Simulation summary

r2SCAN predicts that gold has an elastic constant C44 of 26.99 GPa, a Poisson's ratio (Hill average) of 0.441, a longitudinal speed of sound in a polycrystal of 3.114 km/s, a transverse speed of sound in a polycrystal of 1.012 km/s and an elastic Debye temperature of 132.0 K. Experiment gives it a C44 of 42.4 GPa (cubic, single crystal, 298 K, adiabatic), a Poisson's ratio of 0.42 (hard drawn), a longitudinal speed of sound of 3240 m/s (293 K, hard-drawn), a transverse speed of sound of 1200 m/s, or 1.2 km/s (293 K, hard-drawn) and a Debye temperature of 175 K (Bloch-Grüneisen fit to resistivity). PET-OMat-S (machine-learned potential) gives NbMoN2 (space group P3m1) an elastic constant C44 of 12.90 GPa. r2SCAN gives Ga3PAsSb (space group P3m1, No. 156) an elastic constant C44 of 38.60 GPa, a Poisson's ratio (Hill average) of 0.238, a Vickers hardness (empirical estimate) of 6.414 GPa, a longitudinal speed of sound in a polycrystal of 4.940 km/s, a transverse speed of sound in a polycrystal of 2.895 km/s and an elastic Debye temperature of 331.9 K. GFN1-xTB (tight binding) gives TaSi5C6 (space group P3m1, No. 156) (remark: doubtful: the cell is unstable against strain in DFT) an elastic constant C44 of 75.27 GPa.